First-principles data

monoclinic ZnWO4 by vdW-DF2 → elastic stiffness coefficient c33 248 GPa, elastic stiffness coefficient c44 50.5 GPa, elastic stiffness coefficient c66 10.6 GPa